First-principles data

substitutional fluorine impurity (F_O) in amorphous InGaZnO4 prepared by melt quenching at 3 K/ps, at an O site originally bonded to Zn at 1.97 Å, In at 2.10 Å, In at 2.27 Å, In at 2.45 Å, Fermi level at the conduction band minimum, against ½F2 and ½O2 | HISS (remark: a learned potential made the glass; not checked against measurements; one site in one model; includes a lasting rearrangement of the glass) | charged-state formation energy (q = -1): -0.45 eV
non-crystalline SiO2 with 4.1 surface OH groups per square nanometer, reaction O-H* + HfI4 → O-HfI3* + HI, 1.45 nm² cell, gas at 10 Pa | transition-state theory on optB88-vdW//r2SCAN+rVV10 (remark: r2SCAN+rVV10 missed its lab check on sticking probabilities; one patch of a glass that a learned potential made; the slab has a lower form) | log10 of the back-reaction rate constant in s⁻¹ at 250 °C: 11.2 | log10 of the reaction probability at 250 °C: 0.0
Ru(0001) surface with a monolayer of hydrogen adsorbed at fcc hollow sites, C atom (in C6H16N, which has no bond to the surface; bonded to 2 H, N and C; one of 3 alike) of reacted NEt3 (turned into C6H16N (with H from the slab, with no bond to the surface)), coverage 0.99 per nm² | r2SCAN ΔSCF on r2SCAN+rVV10 geometries (remark: its lab check passed, but had no case like this; other products may be lower; the hole is probably overscreened in this small cell; a charge-transfer final state, so the main line may lie higher) | C 1s core-level binding energy relative to E_F (calibrated against one experimental peak): 287.79 eV
non-crystalline HfO2 with 6.7 surface OH groups per square nanometer, reaction C3H9OSi* + H* → C3H10OSi at a full inhibitor layer of methoxytrimethylsilane (bound by SiMe3(OMe) + H* → SiC3H9* + CH4O; 2.5 per nm²), 1.19 nm² cell | transition-state theory on rev-vdW-DF2//r2SCAN+rVV10 (remark: r2SCAN+rVV10 missed its lab check on layers' densities and losses; one patch of a glass that a learned potential made) | E_a(forward, 250 °C) in the Arrhenius rate law: 0.64 eV | base-10 logarithm of the forward rate constant in s⁻¹ at 250 °C: 6.3 | Arrhenius activation energy of the gaseous product's desorption step, 250 °C: 1.22 eV | log10 of the desorption rate constant of the gaseous product in s⁻¹ at 250 °C: 6.7